| formula | symmetry | system | method | remark | result |
|---|---|---|---|---|---|
| Cu2ZnSnS4 | I-4 | Bi substituting for Sn, 1 in 5 | LDA | doubtful: the moment doesn't fit the electron count, so bands are partly filled on this k-mesh | net μ_spin per cell 0.582 Bohr magnetons; maximum local spin moment 0.041 Bohr magnetons |
| MnCoO₄ | C2/m | Fe-for-Mn substitution, 1 in every 6 substituted | r2SCAN+D3(BJ) | doubtful | net μ_spin per cell 17 Bohr magnetons; maximum local spin moment 2.677 Bohr magnetons |
| Co₈Ge₃Si₅ | R3 | neutral Co antisite on the Ge site, 64 atoms/cell | r2SCAN+rVV10 | doubtful: the moment doesn't fit the electron count, so bands are partly filled on this k-mesh | net μ_spin per cell 5.51 Bohr magnetons; maximum local spin moment 1.955 Bohr magnetons |
| Cs₂ScTlI₆ | R3̄ | Se-for-I substitution, 1 in every 18 substituted | WC | - | net μ_spin per cell 1 Bohr magnetons; maximum local spin moment 0.498 Bohr magnetons |
| ilmenite-type MgSiO₃ | - | Mo-for-Mg substitution, 1 in every 8 substituted | PBEsol | - | net μ_spin per cell 2 Bohr magnetons; maximum local spin moment 1.210 Bohr magnetons |
| W₂CrSe₄Te₂ | P3m1 | neutral missing Cr atom, 36 atoms/cell | r2SCAN+rVV10 | doubtful: the moment doesn't fit the electron count, so bands are partly filled on this k-mesh | net μ_spin per cell 6.99 Bohr magnetons; maximum local spin moment 2.853 Bohr magnetons |
| chalcopyrite AgInS2 | I-42d | Ta substituting for Ag, 1 in 10 | HLE16 | doubtful: the moment doesn't fit the electron count, so bands are partly filled on this k-mesh | net μ_spin per cell 3.065 Bohr magnetons; maximum local spin moment 1.868 Bohr magnetons |
| Cs₂IrPdO₆ | P3̄m1 | neutral missing O atom, 30 atoms/cell | r2SCAN+D3(BJ) | not the ground state | net μ_spin per cell 7 Bohr magnetons; maximum local spin moment 1.226 Bohr magnetons |
| Ti₄Ir₂Co | R3̄m | neutral missing Ti atom (7-fold site), 28 atoms/cell | BEEF-vdW | doubtful | net μ_spin per cell 0.251 Bohr magnetons |
| Zn₈S₃Se₃Te₂ | P3m1 | neutral missing Zn atom (site 4 of 8), 48 atoms/cell | LDA | doubtful | net μ_spin per cell 0.000 Bohr magnetons |
| BaI₂O₆ | C2/c | N-for-O substitution (site 3 of 3), 1 in every 24 substituted | r2SCAN+D4 | - | net μ_spin per cell 1 Bohr magnetons; maximum local spin moment 0.684 Bohr magnetons |
| Sn₂Si₅ | C2/m | P-for-Si substitution (site 2 of 5), 1 in every 30 substituted | r2SCAN+rVV10 | doubtful | net μ_spin per cell 0.250 Bohr magnetons; maximum local spin moment 0.025 Bohr magnetons |
| MnFePdNi | Cm | neutral Ni-on-Pd antisite, 32-atom cell | PBEsol | doubtful | net μ_spin per cell 2 Bohr magnetons |
| SrAgO₂ | C2/m | Pt-for-Ag substitution (10-fold site), 1 in every 6 substituted | PBEsol+SOC | - | net μ_spin per cell 0.917 Bohr magnetons; maximum local spin moment 0.450 Bohr magnetons; largest orbital moment magnitude on any atom 0.376 Bohr magnetons |
| 4H-SnS₂ | P6₃mc | B-for-Sn substitution, 1 in every 8 substituted | rVV10 | - | net μ_spin per cell 1 Bohr magnetons; maximum local spin moment 0.257 Bohr magnetons |
| Cs3TeO3F3 | R3 | S substituting for F, 1 in 9 | r2SCAN+D3(BJ) | - | net μ_spin per cell 1 Bohr magnetons; maximum local spin moment 0.461 Bohr magnetons |